Simulation summary

With AM05, we obtain for Pb₂HfNbO₆ [Fm-3m, No. 225] a density of states N(E) averaged over approximately E<sub>F</sub> ± 0.2 eV of 0.424 states/eV per atom. With PBEsol, we obtain for orthorhombic CoNi<sub>3</sub>Al<sub>2</sub> [Pmmm, no. 47] (spins 120° spiral) a theoretical band gap of 0.0 eV. With HSE06+D3, we obtain for C9H7P3 [P-1] a maximum first-shell bond length around phosphorus of 1.820 Å. With PBEsol+D3(BJ)+U, we obtain for tetragonal Cu<sub>2</sub>ZnGeTe<sub>4</sub> [I-4, no. 82] (+1.5% uniaxial strain along [001]) a volume per atom of 26 Å³ per atom.